Calculated properties

## Sn3Ge3C2 (R3m)
rSCAN results
remark: doubtful: it includes the strain energy of another functional's geometry
formation enthalpy: 0.5 eV atom⁻¹

## CuN₂S₂Sc₃ (P4̄m2)
DFT-r2SCAN results
cell volume per atom: 17 Å³/atom